NaLiCdTiO4 in I-4 (-1.5% biaxial strain in the (001) plane) was studied in r2SCAN+D3(BJ), where its average electronic part of the relative permittivity equals 3.372, its directionally averaged long-wavelength refractive index equals 1.836 and its n_e − n_o equals 0.072.
Within DFT (r2SCAN), TlCsTeSe₄ in No. 8 (remark: doubtful) is found to have an average electronic part of the relative permittivity of 8.198 and a directionally averaged long-wavelength refractive index of 2.863.
Within DFT-PBEsol, AuAlS₂ (gold aluminum sulfide) in No. 13 (remark: doubtful) is found to have an average electronic part of the relative permittivity of 9.451 and a directionally averaged long-wavelength refractive index of 3.074.
Mo₃WO₁₂ (molybdenum tungsten oxide) in No. 8 ((001) biaxial strain, ε = +2.4%) was studied in DFT (r2SCAN), where its average electronic part of the relative permittivity equals 5.003 and its directionally averaged long-wavelength refractive index equals 2.237.